Calculated properties

Within LDA+U, AlVO4 (space group F-43m) is found to have a Voigt-Reuss-Hill Poisson ratio ν_VRH of 0.406, an aggregate compressional wave velocity VP of 8.185 km/s, a polycrystalline transverse sound velocity of 3.258 km/s and a Debye temperature derived from elastic moduli of 398.6 K. ScPdNi₄ (space group F4̄3m) was studied in PBEsol, where its Voigt-Reuss-Hill Poisson ratio ν_VRH equals 0.296, its aggregate compressional wave velocity VP equals 5.978 km/s, its polycrystalline transverse sound velocity equals 3.219 km/s and its Debye temperature derived from elastic moduli equals 462.2 K. Zn₃Si (space group Pmmm) was studied in PBEsol, where its Voigt-Reuss-Hill Poisson ratio ν_VRH equals 0.432, its aggregate compressional wave velocity VP equals 4.072 km/s, its polycrystalline transverse sound velocity equals 1.411 km/s and its Debye temperature derived from elastic moduli equals 196.3 K. Within PBEsol, zinc-blende BeSe (space group F-43m) is found to have a Voigt-Reuss-Hill Poisson ratio ν_VRH of 0.226, an aggregate compressional wave velocity VP of 5.921 km/s, a polycrystalline transverse sound velocity of 3.525 km/s and a Debye temperature derived from elastic moduli of 453.0 K. Within PBEsol, Cs₂KCoH₆ (space group Fm3̄m) is found to have a Voigt-Reuss-Hill Poisson ratio ν_VRH of 0.267, an aggregate compressional wave velocity VP of 3.307 km/s, a polycrystalline transverse sound velocity of 1.864 km/s and a Debye temperature derived from elastic moduli of 246.9 K. Cs₂PdH₆ (space group Fm3̄m) was studied in PBEsol, where its Voigt-Reuss-Hill Poisson ratio ν_VRH equals 0.320, its aggregate compressional wave velocity VP equals 2.411 km/s, its polycrystalline transverse sound velocity equals 1.241 km/s and its Debye temperature derived from elastic moduli equals 154.1 K. Hf₃VO₈ (space group Immm) was studied in PBEsol, where its Voigt-Reuss-Hill Poisson ratio ν_VRH equals 0.310, its aggregate compressional wave velocity VP equals 6.479 km/s, its polycrystalline transverse sound velocity equals 3.400 km/s and its Debye temperature derived from elastic moduli equals 497.6 K. Within PBEsol, Fe₄CoNiB₄ (space group C2/m) is found to have a Voigt-Reuss-Hill Poisson ratio ν_VRH of 0.286, an aggregate compressional wave velocity VP of 7.597 km/s, a polycrystalline transverse sound velocity of 4.161 km/s and a Debye temperature derived from elastic moduli of 679.0 K. Within PBEsol, V₂CuGa (space group Pmmm) is found to have a Voigt-Reuss-Hill Poisson ratio ν_VRH of 0.336, an aggregate compressional wave velocity VP of 5.889 km/s, a polycrystalline transverse sound velocity of 2.929 km/s and a Debye temperature derived from elastic moduli of 418.9 K. Within PBEsol, NbRuIrCo (space group Pmmm) is found to have a Voigt-Reuss-Hill Poisson ratio ν_VRH of 0.271, an aggregate compressional wave velocity VP of 6.150 km/s, a polycrystalline transverse sound velocity of 3.448 km/s and a Debye temperature derived from elastic moduli of 479.2 K. Within PET-MAD-S 1.6+D3(BJ) (machine-learned potential), BaSiCl6 (space group Fm-3m) is found to have a Voigt-Reuss-Hill Poisson ratio ν_VRH of 0.350. cubic perovskite CsMgCl3 (space group Pm-3m) was studied in BEEF-vdW, where its Voigt-Reuss-Hill Poisson ratio ν_VRH equals 0.235, its aggregate compressional wave velocity VP equals 4.104 km/s, its polycrystalline transverse sound velocity equals 2.415 km/s and its Debye temperature derived from elastic moduli equals 263.9 K. NbIrPb (space group F-43m) was studied in PBEsol, where its Voigt-Reuss-Hill Poisson ratio ν_VRH equals 0.349, its aggregate compressional wave velocity VP equals 4.348 km/s, its polycrystalline transverse sound velocity equals 2.091 km/s and its Debye temperature derived from elastic moduli equals 256.5 K. Y₂RuSi (space group Amm2) was studied in PBEsol, where its Voigt-Reuss-Hill Poisson ratio ν_VRH equals 0.339, its aggregate compressional wave velocity VP equals 4.745 km/s, its polycrystalline transverse sound velocity equals 2.344 km/s and its Debye temperature derived from elastic moduli equals 283.1 K. Within HSE06, MgYPd₄ (space group F4̄3m) is found to have a Voigt-Reuss-Hill Poisson ratio ν_VRH of 0.332, an aggregate compressional wave velocity VP of 4.713 km/s, a polycrystalline transverse sound velocity of 2.363 km/s and a Debye temperature derived from elastic moduli of 302.2 K. Mo6PtCu (space group Pm-3) was studied in PBEsol, where its Voigt-Reuss-Hill Poisson ratio ν_VRH equals 0.323, its aggregate compressional wave velocity VP equals 6.006 km/s, its polycrystalline transverse sound velocity equals 3.070 km/s and its Debye temperature derived from elastic moduli equals 416.9 K. Within PBEsol, NbMnIrNi (space group Pmmm) is found to have a Voigt-Reuss-Hill Poisson ratio ν_VRH of 0.267, an aggregate compressional wave velocity VP of 5.580 km/s, a polycrystalline transverse sound velocity of 3.147 km/s and a Debye temperature derived from elastic moduli of 441.7 K. Sr₃AlO (space group Pm3̄m) was studied in PBEsol, where its Voigt-Reuss-Hill Poisson ratio ν_VRH equals 0.306, its aggregate compressional wave velocity VP equals 4.244 km/s, its polycrystalline transverse sound velocity equals 2.244 km/s and its Debye temperature derived from elastic moduli equals 250.0 K. La₂Rh (space group Pnnm) was studied in PBEsol, where its Voigt-Reuss-Hill Poisson ratio ν_VRH equals 0.337, its aggregate compressional wave velocity VP equals 3.089 km/s, its polycrystalline transverse sound velocity equals 1.533 km/s and its Debye temperature derived from elastic moduli equals 162.6 K. Ba₂ZrPdO₆ (space group Fm3̄m) was studied in PBEsol, where its Voigt-Reuss-Hill Poisson ratio ν_VRH equals 0.259, its aggregate compressional wave velocity VP equals 6.491 km/s, its polycrystalline transverse sound velocity equals 3.702 km/s and its Debye temperature derived from elastic moduli equals 515.1 K. Within PBEsol, V₃W₅ (space group Im3̄m) is found to have a Voigt-Reuss-Hill Poisson ratio ν_VRH of 0.329, an aggregate compressional wave velocity VP of 5.269 km/s, a polycrystalline transverse sound velocity of 2.661 km/s and a Debye temperature derived from elastic moduli of 363.5 K. Within PBEsol, VZn₃ (space group P6₃/mmc) is found to have a Voigt-Reuss-Hill Poisson ratio ν_VRH of 0.297, an aggregate compressional wave velocity VP of 5.195 km/s, a polycrystalline transverse sound velocity of 2.790 km/s and a Debye temperature derived from elastic moduli of 390.5 K. Within PBEsol, IrAg₇ (space group Fm3̄m) is found to have a Voigt-Reuss-Hill Poisson ratio ν_VRH of 0.375, an aggregate compressional wave velocity VP of 4.012 km/s, a polycrystalline transverse sound velocity of 1.794 km/s and a Debye temperature derived from elastic moduli of 238.1 K. Mo₆SiAs (space group Pm3̄) was studied in PBEsol, where its Voigt-Reuss-Hill Poisson ratio ν_VRH equals 0.297, its aggregate compressional wave velocity VP equals 6.639 km/s, its polycrystalline transverse sound velocity equals 3.568 km/s and its Debye temperature derived from elastic moduli equals 485.7 K. Within PBEsol, ScAu4Al (space group F-43m) is found to have a Voigt-Reuss-Hill Poisson ratio ν_VRH of 0.385, an aggregate compressional wave velocity VP of 3.787 km/s, a polycrystalline transverse sound velocity of 1.641 km/s and a Debye temperature derived from elastic moduli of 208.7 K. Within BEEF-vdW, Cu₇Ge (space group Fm3̄m) is found to have a Voigt-Reuss-Hill Poisson ratio ν_VRH of 0.341, an aggregate compressional wave velocity VP of 4.494 km/s, a polycrystalline transverse sound velocity of 2.209 km/s and a Debye temperature derived from elastic moduli of 316.5 K. Within PBEsol, TaRuIrRh (space group Pmmm) is found to have a Voigt-Reuss-Hill Poisson ratio ν_VRH of 0.262, an aggregate compressional wave velocity VP of 5.796 km/s, a polycrystalline transverse sound velocity of 3.291 km/s and a Debye temperature derived from elastic moduli of 447.9 K. Within PBEsol, VRuRhPt (space group Pmmm) is found to have a Voigt-Reuss-Hill Poisson ratio ν_VRH of 0.240, an aggregate compressional wave velocity VP of 6.322 km/s, a polycrystalline transverse sound velocity of 3.699 km/s and a Debye temperature derived from elastic moduli of 512.2 K. V₃SnN (space group Pm3̄m) was studied in r2SCAN, where its Voigt-Reuss-Hill Poisson ratio ν_VRH equals 0.325, its aggregate compressional wave velocity VP equals 6.651 km/s, its polycrystalline transverse sound velocity equals 3.388 km/s and its Debye temperature derived from elastic moduli equals 481.7 K. Hf₄BN₃ (space group Pm3̄m) was studied in r2SCAN, where its Voigt-Reuss-Hill Poisson ratio ν_VRH equals 0.215, its aggregate compressional wave velocity VP equals 6.149 km/s, its polycrystalline transverse sound velocity equals 3.705 km/s and its Debye temperature derived from elastic moduli equals 532.6 K. Within r2SCAN, cubic perovskite BaNbO₃ (space group Pm3̄m) (pressure: 15 GPa) is found to have a Voigt-Reuss-Hill Poisson ratio ν_VRH of 0.299, an aggregate compressional wave velocity VP of 7.500 km/s, a polycrystalline transverse sound velocity of 4.017 km/s and a Debye temperature derived from elastic moduli of 570.2 K. cubic indium mononitride was studied in PBEsol, where its Voigt-Reuss-Hill Poisson ratio ν_VRH equals 0.327, its aggregate compressional wave velocity VP equals 5.459 km/s, its polycrystalline transverse sound velocity equals 2.765 km/s and its Debye temperature derived from elastic moduli equals 370.0 K. As measured, InN (wurtzite, P63mc) has a Debye temperature of 660 K (calorimetric, calorimetry).